Computed values

MS2 predicts that BPtRh2Sc in P4/mmm has a calculated band gap of 0.00 eV.